Simulation summary

Q: What does optPBE-vdW give for Cs3RbSe2 in P-4m2?
A: The orientationally averaged effective hole mass (harmonic average) is 2.115 m0, the polycrystalline shear modulus in the Voigt-Reuss-Hill approximation is 4.88 GPa, the VRH Young's modulus is 13.04 GPa, the elastic modulus C11 is 19.59 GPa and the elastic modulus C12 is 11.53 GPa.